First-principles data

According to r²SCAN+rVV10, the reaction GaCH3(g) → GaCH3* (adsorption of a growth species) on clean InAs(111)B-2×2 (1.92 nm² cell) (remark: not checked against measurements; includes a rearrangement of the surface) has an adsorbate binding energy Eb (negative if bound) of -1.98 eV.